Simulation summary

At the HSE06 on r2SCAN geometries level, an O atom (bonded to 1 In, 1 Ga and 1 Zn; 3.25 Å from the defect) at interstitial H (charge +1; as a hydroxyl; nearest metals Zn at 2.5 Å, Ga at 2.7 Å, In at 2.8 Å, Zn at 2.9 Å and Zn at 3.0 Å) in a-InGaZnO₄ (low density, 5.53 g/cc) (remark: such values missed their lab check; a learned potential made the glass; the sign means little, as η is near 1) shows a ¹⁷O quadrupolar coupling constant C_Q of 4.72 MHz.